Sc2GeN [P63/mmc] | PBEsol | B_0: 131 GPa
rhombohedral Sr12Ag3Pt [R-3] | MACE-MPA-0 (machine-learned potential) | B_0: 15 GPa
Zr6MnSi2 [P-62m] | PBEsol | B_0: 129 GPa
rhombohedral Co2PdNi5 [R3m] | EAM (force field) | B_0: 174 GPa
tetragonal Sc2Hf2PdPt11 [I4/mmm] | MACE-MPA-0 (machine-learned potential) | B_0: 221 GPa
tetragonal Ba2Sr2P2O [I4/mmm] | SevenNet-0 (machine-learned potential) | B_0: 45 GPa
rhombohedral Sb2S2Te [R-3m] | PET-OMat-S+D3(BJ) (machine-learned potential) | B_0: 42 GPa
tetragonal IrNi2 [I4/mmm] | MACE-MPA-0 (machine-learned potential) | B_0: 251 GPa
monoclinic Na6MgSn2 [C2/m] | MACE-MPA-0 (machine-learned potential) | B_0: 16 GPa
hexagonal Y3Pd2Ga3Ge [P-62m] | PET-OMat-S (machine-learned potential) | B_0: 79 GPa
orthorhombic Co6AgCu7 [Amm2] | PET-OMat-S (machine-learned potential) | B_0: 153 GPa
tetragonal ZnPbSe2 [P4/mmm] | PBEsol | B_0: 60 GPa
monoclinic Co5Pt3Ge4 [Pm] | PET-OMat-S (machine-learned potential) | B_0: 174 GPa
cubic Cr12IrRh3 [Fm-3] | SevenNet-l3i5 (machine-learned potential) | B_0: 254 GPa
orthorhombic NaLiB2C2 [Pmm2] | AM05 | B_0: 145 GPa
monoclinic InGa3TeSe2S [Pm] | r²SCAN+D3(BJ) | B_0: 29 GPa
rutile HfO2 [P42/mnm] | HSE06 (remark: doubtful: two programs disagree under PBEsol) | B_0: 226 GPa; vs measured: HfO2 (PbCl2 type, Pnma): bulk modulus = 340 GPa
trigonal HfNb2VN4 [P3m1] | PBEsol | B_0: 318 GPa
tetragonal Hf5Co4Pd [P4/mmm] | PBEsol | B_0: 163 GPa
trigonal Sr3Pd4Bi2Sb2 [P-3m1] | PBEsol | B_0: 64 GPa
rhombohedral BaTi4S8 [R-3m] | HSE12s | B_0: 46 GPa
CuAl4 [R-3m] | PET-OMAD-S (machine-learned potential) | B_0: 80 GPa
monoclinic Cs3RbPd2Se4 [Cm] | r²SCAN | B_0: 29 GPa
monoclinic Y8CoAgAu [Cm] | PET-OMat-S (machine-learned potential) | B_0: 51 GPa